Formula & System & Functional & Remark & ¹⁷O quadrupole coupling C_Q (eQV_zz/h) [MHz] & η (EFG) \\
\hline
amorphous InGaZnO4 (cooled at 3 K/ps) & O atom (bonded to 2 Ga and 1 Zn; 3.12 Å from the defect) at an O vacancy (charge 0; the missing O was bonded to 3 In and 1 Zn; nearest metals Zn at 1.7 Å, In at 1.8 Å, In at 2.6 Å, In at 3.1 Å and In at 3.3 Å) & DFT-r2SCAN & such values missed their lab check; a learned potential made the glass & 2.98 & 0.49 \\